Within r²SCAN-D4//ωB97X-D3(BJ), the gas-phase dissociative electron attachment e⁻ + PO(OMe)2 → P(OMe)2⁻ + O (remark: not checked against measurements) is found to have a thermochemical reaction threshold ΔE(0 K) of 5.11 eV.
Within ωB97M-V//ωB97X-D3(BJ), the gas-phase dissociative electron attachment e⁻ + BH2(tBu) → BH2⁻ + tBu (remark: not checked against measurements; a ground state's spin is unsure) is found to have a thermochemical reaction threshold ΔE(0 K) of 3.85 eV.
ion-pair production in the gas phase (e + CoFCl → CoF⁺ + Cl⁻ + e) was studied in r²SCAN-D4//ωB97X-D3(BJ) (remark: not checked against measurements), where its thermochemical reaction threshold ΔE(0 K) equals 9.55 eV.
Within CCSD(T)//ωB97X-D3(BJ), the gas-phase dissociative electron attachment e⁻ + AuMe2 → AuMe⁻ + CH3 (remark: not checked against measurements) is found to have a thermochemical reaction threshold ΔE(0 K) of 0.38 eV.
Within r²SCAN-D4//ωB97X-D3(BJ), the gas-phase dissociative electron attachment e⁻ + HfCp2Cl2 → HfCpCl2⁻ + Cp (remark: not checked against measurements; a ground state's spin is unsure) is found to have a thermochemical reaction threshold ΔE(0 K) of 3.05 eV.
Within ωB97M-V//ωB97X-D3(BJ), the gas-phase dissociative electron attachment e⁻ + AlCpCl2 → AlCl2 + Cp⁻ (remark: not checked against measurements) is found to have a thermochemical reaction threshold ΔE(0 K) of 1.74 eV.
Within PBE0-D3(BJ)//ωB97X-D3(BJ), the gas-phase dissociative electron attachment e⁻ + SiH2MeCl → SiH2Me + Cl⁻ (remark: not checked against measurements) is found to have a thermochemical reaction threshold ΔE(0 K) of 1.18 eV.
the dissociative attachment of a free electron to CFClBrI (gas phase, products CClBrI⁻ and F) was studied in PBE0-D3(BJ)//ωB97X-D3(BJ) (remark: not checked against measurements), where its thermochemical reaction threshold ΔE(0 K) equals 2.10 eV.
Within ωB97M-V//ωB97X-D3(BJ), the gas-phase dissociative electron attachment e⁻ + Hf(iPr)(OMe)3 → Hf(OMe)3 + iPr⁻ (remark: not checked against measurements) is found to have a thermochemical reaction threshold ΔE(0 K) of 3.29 eV.
Within PBE0-D3(BJ)//ωB97X-D3(BJ), the gas-phase dissociative ionization e⁻ + SiHBrI2 → SiHI2⁺ + Br + 2 e⁻ (remark: not checked against measurements) is found to have a thermochemical reaction threshold ΔE(0 K) of 11.13 eV.
Within PBE0-D3(BJ)//ωB97X-D3(BJ), the gas-phase dissociative ionization e⁻ + LaCl2(SMe) → LaCl2⁺ + SMe + 2 e⁻ (remark: not checked against measurements) is found to have a thermochemical reaction threshold ΔE(0 K) of 9.60 eV.
Within r²SCAN-D4//ωB97X-D3(BJ), the gas-phase ion-pair formation e⁻ + Mo(O)Et → MoEt⁺ (rearranged) + O⁻ + e⁻ (remark: not checked against measurements) is found to have a thermochemical reaction threshold ΔE(0 K) of 11.44 eV.
Within r²SCAN-D4//ωB97X-D3(BJ), the gas-phase ion-pair formation e⁻ + Al(acac)2 → Al(acac)⁺ + acac⁻ + e⁻ (acac: acetylacetonato) (remark: not checked against measurements) is found to have a thermochemical reaction threshold ΔE(0 K) of 8.93 eV.
Within PBE0-D3(BJ)//ωB97X-D3(BJ), the electron-attachment-induced cleavage of vapor-phase SnS2 into neutral SnS and the atomic sulfur anion (remark: not checked against measurements) is found to have a thermochemical reaction threshold ΔE(0 K) of 0.38 eV.
Within CCSD(T)//ωB97X-D3(BJ), the electron-attachment-induced cleavage of vapor-phase CoCl2(C2H4) into neutral CoCl(C2H4) and the atomic chlorine anion (remark: not checked against measurements) is found to have a thermochemical reaction threshold ΔE(0 K) of -0.56 eV.
the reaction CuCl(N2)(g) + e⁻ → CuCl⁻(g) + N2(g) was studied in CCSD(T)//ωB97X-D3(BJ) (remark: not checked against measurements), where its thermochemical reaction threshold ΔE(0 K) equals -0.12 eV.
the gas-phase dissociative ionization e⁻ + AlEtCl2 → AlCl2 + C2H5⁺ + 2 e⁻ was studied in B2GP-PLYP-D3(BJ)//ωB97X-D3(BJ) (remark: not checked against measurements), where its thermochemical reaction threshold ΔE(0 K) equals 11.36 eV.
the gas-phase dissociative ionization e⁻ + AlMe3(PH3) → AlMe3 + PH3⁺ + 2 e⁻ was studied in B2GP-PLYP-D3(BJ)//ωB97X-D3(BJ) (remark: not checked against measurements), where its thermochemical reaction threshold ΔE(0 K) equals 10.13 eV.
the gas-phase dissociative ionization e⁻ + 4-FC6H4NH2 → C6H4F⁺ (SMILES Fc1cc[c]cc1) + NH2 + 2 e⁻ (parent molecule: 4-fluoroaniline) was studied in PBE0-D3(BJ)//ωB97X-D3(BJ), where its thermochemical reaction threshold ΔE(0 K) equals 12.98 eV.
neutral loss of CO on electron ionization of gaseous Ru(CO)(NH3) (products: Ru(NH3)⁺ + CO + 2 e⁻) was studied in PBE0-D3(BJ)//ωB97X-D3(BJ) (remark: not checked against measurements), where its thermochemical reaction threshold ΔE(0 K) equals 8.60 eV.
the gas-phase dissociative electron attachment e⁻ + ZrCpH → ZrCp⁻ + H was studied in ωB97M-V//ωB97X-D3(BJ) (remark: not checked against measurements; spin-contaminated), where its thermochemical reaction threshold ΔE(0 K) equals 2.61 eV.
the gas-phase ion-pair formation e⁻ + GaMe2(GeH3) → GaMe(GeH3)⁺ + CH3⁻ + e⁻ was studied in r²SCAN-D4//ωB97X-D3(BJ) (remark: not checked against measurements), where its thermochemical reaction threshold ΔE(0 K) equals 9.19 eV.
Within CCSD(T)//ωB97X-D3(BJ), the dissociative attachment of a free electron to MoO(NH2)2 (gas phase, products Mo(NH2)2⁻ and O) (remark: not checked against measurements; some of this molecule's thresholds have a large triples correction; a ground state's spin is unsure) is found to have a thermochemical reaction threshold ΔE(0 K) of 6.15 eV.
Within r²SCAN-D4//ωB97X-D3(BJ), the gas-phase ion-pair formation e⁻ + Zn(NEt2) → Zn⁺ + NEt2⁻ + e⁻ (remark: not checked against measurements) is found to have a thermochemical reaction threshold ΔE(0 K) of 9.34 eV.